Crystal, System, Method, Remark, Isotropic ²⁷Al HFCC [MHz], b(²⁷Al) = (A∥ − A_iso)/2 [MHz]
w-aluminium nitride, "complex formed by substitutional magnesium on the aluminum site and substitutional magnesium on the aluminum site (Mg_Al–Mg_Al), charge -1, spin 1/2, about Cs symmetry, nucleus: Al with 4 N at 1.85 to 1.90 Å, 2.95 Å from the atom with the most spin", PBEsol on HSE06 geometries, the isotropic part lacks core polarization, 0.32, 0.34